Compound  Theory  d_min(Al–Ir), adsorbate Al to surface Ir [Å]  Minimum Al(ads)-Al(surf) bond distance [Å]  d_min(C–Ir), adsorbate C to surface Ir [Å]  d_min(C–Al), adsorbate C to surface Al [Å]  d_min(I–Ir), adsorbate I to surface Ir [Å]  Longest C-C bond length in the adsorbate [Å]
Al(EtCp)I2 adsorbed on Al/Ir-terminated IrAl(110)  rev-vdW-DF2  2.44  2.70  2.20  2.38  2.78  1.53